V_O with 2 N substituting for 2 adjacent O, near the amorphous HfO2/amorphous InGa3Zn2O8 interface, in the amorphous HfO2, 0.2 Å away from interface 1 by HSE06 (remark: one site in one model; a nearby site is lower; a lower state of another sort isn't counted; includes a wider rearrangement of the stack; this method missed its lab check) => (+6/+5) charge transition level above the VBM of amorphous InGa3Zn2O8 1.26 eV